First-principles data

## m-hafnium dioxide, Ti replacing Hf adjacent to Mg replacing Hf, spin magnetic moments of 0 and 1 μB in charge states -2 and -3, respectively
DD-r2SCAN results
remark: the pair isn't bound at some charges
configuration coordinate displacement ΔQ for the -2/-3 transition: 1.62 amu^½ Å
largest atomic displacement between the -2 and -3 charge states: 0.12 Å

## diamond cubic silicon [Fd-3m, No. 227], substitutional In atom adjacent to a substitutional Ga atom, spin magnetic moments of 1 and 0 μB in charge states -1 and -2, respectively
r²SCAN results
remark: the pair isn't bound at some charges; one charge would lose its carrier to a band
configuration coordinate displacement ΔQ for the -1/-2 transition: 1.50 amu^½ Å
largest atomic displacement between the -1 and -2 charge states: 0.08 Å